Simulation summary

- La₂Au₃Zn (space group Pmm2): hybrid DFT (HSE06) (remark: doubtful: it includes the strain energy of another functional's geometry) formation energy -0.78 eV atom⁻¹
- Cu2HgGeS2Te2 (space group C2): optPBE-vdW formation energy -0.21 eV atom⁻¹
- ZrV₅C₆ (space group P4/mmm): DFT (LDA) (remark: doubtful: it includes the strain energy of another functional's geometry) formation energy -0.46 eV atom⁻¹
- Ga₃Al₂N₂As₃ (space group R3m): r²SCAN+D4 (remark: doubtful: it includes the strain energy of another functional's geometry) formation energy -0.31 eV atom⁻¹
- dolomite-type CdMgC₂O₆: OFR2 formation energy -1.73 eV atom⁻¹
- LiHfPtIn (space group F-43m): PET-OMAD-S (machine-learned potential) formation energy -0.73 eV atom⁻¹
- ZrNbMo (space group Imma): r²SCAN+SOC formation energy -0.08 eV atom⁻¹
- La₂PtGa₃ (space group Imm2): DFT-PBEsol formation energy -0.83 eV atom⁻¹
- MoRh2Zn (space group P4/mmm): AM05 formation energy -0.32 eV atom⁻¹
- Y₃CoNi₂ (space group P4/mmm): optB86b-vdW (remark: doubtful: it includes the strain energy of another functional's geometry) formation energy -0.33 eV atom⁻¹
- VMo (space group Pm-3m): DFT (r2SCAN) formation energy -0.13 eV atom⁻¹
- Mo3Rh5 (space group Amm2): rVV10 formation energy -0.20 eV atom⁻¹
- HfTaNbCu (space group F4̄3m): DFT (LDA) formation energy 0.08 eV atom⁻¹
- Sn₂Si₃ (space group C2/m): DFT (r2SCAN) formation energy 0.12 eV atom⁻¹
- BaPd₂Al (space group P6₃/mmc): hybrid DFT (HSE06) (remark: doubtful: it includes the strain energy of another functional's geometry) formation energy -0.84 eV atom⁻¹
- RbPbBr3 (space group Pnma): DFT-PBEsol formation energy -1.40 eV atom⁻¹
- TaAuCuZn (space group F-43m): PET-OMat-S (machine-learned potential) formation energy 0.05 eV atom⁻¹
- Cs4SSe (space group R-3m): DFT (r2SCAN) formation energy -1.26 eV atom⁻¹
- Li₂LaInO₄ (space group I4̄2m): PBEsol+D3(BJ) (remark: doubtful: it includes the strain energy of another functional's geometry) formation energy -2.38 eV atom⁻¹
- Sb₃Ga₂N₄As (space group R3m): SevenNet-l3i5 (machine-learned potential) formation energy 0.25 eV atom⁻¹
- NbPd (space group Pmma): rev-vdW-DF2 formation energy -0.28 eV atom⁻¹
- In2AlBSb4 (space group P-42m): PET-MAD-S 1.6 (machine-learned potential) formation energy 0.03 eV atom⁻¹
- Ba₃Mg₄O₇ (space group Immm): hybrid DFT (HSE06) (remark: doubtful: it includes the strain energy of another functional's geometry) formation energy -2.20 eV atom⁻¹
- TaTiCo₆ (space group P4/mmm): hybrid DFT (HSE06) (remark: doubtful: it includes the strain energy of another functional's geometry) formation energy 0.21 eV atom⁻¹